diamond cubic Si in Fd-3m, Cl on Si's site, net spin 1 μB at charge +2 and 0 μB at charge +1 by DFT (r2SCAN) (remark: the spin is unsure; may be a broken-symmetry spin state; one charge would lose its carrier to a band; this method missed its lab check) -> (+/2+) double donor level above the valence band -0.06 eV, (+/2+) double donor level below the conduction band 0.84 eV
bixbyite In2O3, substitutional iron on the indium site, 6-coordinate In site, mean In–O bond length 2.18 Å, spin-only moments 3 μB (charge +2) and 4 μB (charge +1), charge +1 in a higher-lying local minimum by DD-r2SCAN (remark: the host itself traps this carrier about as well) -> (+/2+) double donor level above the valence band 0.64 eV, (+/2+) double donor level below the conduction band 2.88 eV
4H-SiC in #186, substitutional scandium on the silicon site, 2a site, CN = 4 (C), d_avg = 1.88 Å by hybrid DFT (HSE06) (remark: less sure for a partly filled d or f shell; the host's gap may be too narrow; not checked against measurements) -> (-/0) acceptor level above the valence band 0.44 eV, (-/0) acceptor level below the conduction band 2.70 eV; vs lab value: SiC (6H, P63mc): defect level above the valence band 0.55 eV (for Sc, acceptor, thermal ionisation energy, one of two values, Hall or admittance spectroscopy); SiC (phase not stated): defect level above the valence band 0.5 eV (for Sc, acceptor, thermal activation energy at low concentration)
sapphire (Al2O3), complex of substitutional fluorine on the oxygen site and substitutional fluorine on the oxygen site, charge-state-specific ground-state geometry by DD-r2SCAN (remark: not checked against measurements) -> (2-/0) transition level above the valence band 9.05 eV, pressure coefficient of ε(0/-2) − E_V 14 meV/GPa, ∂(E_CBM − ε(0/-2))/∂P 37 meV/GPa
beta-Si3N4 in P63/m, Pt on Si's site by r2SCAN with HSE06 band edges (remark: spin-orbit coupling matters here, and is left out; less sure for a partly filled d or f shell; the host's gap may be too narrow) -> (0/+) donor level above the valence band 1.17 eV, (0/+) donor level below the conduction band 4.60 eV, (-/0) acceptor level above the valence band 2.28 eV, (-/0) acceptor level below the conduction band 3.49 eV
monoclinic HfO2, titanium interstitial defect, spin magnetic moments of 0 and 1 μB in charge states +4 and +3, respectively by DFT (r2SCAN) (remark: this method missed its lab check) -> (3+/4+) transition level above the valence band 1.63 eV, (3+/4+) transition level below the conduction band 2.95 eV
C in Fd-3m, vacancy of C, net spin 1 μB at charge +1 and 0 μB at charge 0 by HISS (remark: the spin is unsure; may be a broken-symmetry spin state; this method missed its lab check) -> (0/+) donor level above the valence band 0.72 eV, (0/+) donor level below the conduction band 5.30 eV
O at an interstitial site in a-Ga2O3, at a site where it rests at charge 0 as a peroxide ion, with O bonded to Ga at 1.93 Å, Ga at 1.95 Å, and O bonded to Ga at 1.93 Å by hybrid DFT (HSE06) (remark: a learned potential made the glass; not checked against measurements, and a related check on crystals missed; one site in one model) -> (2-/0) transition level above the valence band 2.42 eV
vanadium on Se's site in free-standing monolayer 2H-WSe2 by rev-vdW-DF2 (remark: such values missed their lab check) -> (0/+) donor level above the valence band -0.02 eV, (0/+) donor level below the conduction band 1.62 eV, (+1/0) charge transition level relative to the vacuum level -5.33 eV, (-/0) acceptor level above the valence band 1.49 eV, (-/0) acceptor level below the conduction band 0.11 eV, (0/-1) charge transition level relative to the vacuum level -3.83 eV
vacancy of P beside a vacancy of P across the layer in free-standing monolayer phosphorene by dielectric-dependent range-separated hybrid r2SCAN (remark: such values missed their lab check) -> (-/0) acceptor level above the valence band 1.95 eV, (-/0) acceptor level below the conduction band 0.20 eV, (0/-1) charge transition level relative to the vacuum level -3.81 eV
WO3 in P21/c, F on O's site, on the 4e site with 2 W neighbours at a mean 1.91 Å by hybrid DFT (HSE06) (remark: a less sure level; the host's gap is unsure; this method missed its lab check) -> (0/+) donor level above the valence band 2.90 eV, (0/+) donor level below the conduction band 0.21 eV
HfZrO4 in Pc, W on Hf's site next to a vacancy of Hf, an ordered alloy, in its lowest form at each charge by DFT (r2SCAN) (remark: not checked against measurements) -> (3-/2-) triple acceptor level above the valence band 3.13 eV, pressure coefficient of ε(-2/-3) − E_V 13 meV/GPa, ∂(E_CBM − ε(-2/-3))/∂P 0 meV/GPa